1. FePtPd2 (space group Fm-3m), external pressure of 6 GPa: r2SCAN meta-GGA density of states within about 0.2 eV of the Fermi level 0.672 states/eV per atom, mean Fermi velocity 3.404 10⁵ m/s, spin polarisation near the Fermi level -34.25 %, largest spin moment on one atom 3.470 μB